DFT results

According to r²SCAN+rVV10, K2NiF4-type Rb2MgF4 has a magnetic moment of 0.0 μB per atom. According to r²SCANh, Ba2PdH4 in P3m1 has an average volume per atom of 17 A^3/atom. According to DFT (r2SCAN), La5Ni2Sn in I4/mcm has a calculated energy band gap of 0.0 eV. According to DFT (r2SCAN), LaBiAs in P4/nmm has a crystallographic density D_x of 7.53 g cm⁻³, an energy relative to competing phases of 92 meV per atom, a cohesion energy of 4.16 eV per atom and a Fermi-level density of states of 0.36 per eV per atom. According to r²SCAN+rVV10, CaCd2Sb2 in P-3m1 has a formation energy per atom of -0.6 eV per atom. According to PBEsol+DMFT at 600 K, paramagnetic, Hg3MnSe4 in P-43m (double counting: following, kelvin: 600) has an E_g (DMFT, paramagnetic) of 0.2 eV, a maximum persistent local magnetic moment along one axis in the paramagnetic state (DMFT) of 4.8 Bohr magnetons and a largest equal-time local moment ⟨m_z²⟩^(1/2) from dynamical mean-field theory (DMFT) of 4.79 Bohr magnetons. According to DFT (r2SCAN), NaRh6Zn4Sn in I4/mmm has a shear elastic modulus of 76.9 GPa and a Young's modulus E of 200 GPa. According to r²SCAN+rVV10, Hg3Ga2Br8 in P-1 has a magnetic moment of 0.0 μB per atom. According to r²SCAN+U, La3BiFe4O12 in Pm has a formation energy per atom of -2.5 eV per atom. According to DFT (r2SCAN), SrEuOs4P4 in P4/mmm has an average volume per atom of 18 A^3/atom. At the hybrid DFT (HSE06) level, CsNaPtP2 in Cmcm shows a calculated energy band gap of 1.0 eV. According to DFT (r2SCAN), ScCrSi in P4/nmm has a shear elastic modulus of 65 GPa and a Young's modulus E of 160 GPa. According to r²SCAN+rVV10, Cs2BaTe2 in Ibam has a formation energy per atom of -1.5 eV per atom. According to r²SCAN+rVV10, Ag2MnSnSe4 in Pmn21 has an average volume per atom of 27 A^3/atom. According to DFT (r2SCAN), Na3Pt4Ge4 in I-43m has a shear elastic modulus of 30 GPa and a Young's modulus E of 81 GPa. At the r²SCAN+U level, BaVO3 in P6_3/mmc shows a crystallographic density D_x of 5.70 g cm⁻³ and an energy relative to competing phases of 121 meV per atom.